crystal, space group, method, result
Cu4WO5, I4, r2SCAN+U+rVV10, V/N 13 Å³/atom
Be7H12F2, P32, HSE06 hybrid DFT, theoretical E_gap 7.2 eV